Simulation summary

formula & space group & method & net moment [μB per atom] \\
\hline
BBr$_2$H$_4$Tl$_3$ & P3m1, no. 156 & r2SCAN+rVV10 & 0.00 \\
SrNi2 & P4/nmm & DFT (PBE) & 0.00 \\